We ran r2SCAN+rVV10 on a rearranged form of bare β-Si3N4(0001), after replacing 2.7 N per nm² by 3 Cl each (1.50 nm² cell) (remark: a rebuilt layer, which a real surface needn't reach; from a provisional projection) and found that its mean ICOHP of the intact back bonds to N before the modification (surface Si bonded to 1 Cl of the added atoms) is -7.54 eV and its mean ICOHP of the intact back bonds to N after the modification (surface Si bonded to 1 Cl of the added atoms) is -7.95 eV.

We ran r2SCAN+rVV10 on NH2/NH3-terminated AlN(0001) (3:1, one ligand on every top Al) after NH2-to-Br exchange at 6.0 sites/nm² (A = 1.00 nm² per surface cell) (remark: a rebuilt layer, which a real surface needn't reach; from a provisional projection; the polar slab has an unscreened field) and found that its mean ICOHP of the intact back bonds to N before the modification (surface Al bonded to 1 Br of the added atoms) is -5.57 eV and its mean ICOHP of the intact back bonds to N after the modification (surface Al bonded to 1 Br of the added atoms) is -5.76 eV.

When the previously adsorbate-free (10-10) face of GaN loaded with 6.1 HCl per square nanometer (A = 0.99 nm² per surface cell) is calculated with r2SCAN+rVV10 (remark: from a provisional projection), the mean ICOHP of the intact back bonds to N before the modification (surface Ga bonded to 1 Cl of the added atoms) is -6.69 eV and the mean ICOHP of the intact back bonds to N after the modification (surface Ga bonded to 1 Cl of the added atoms) is -5.46 eV.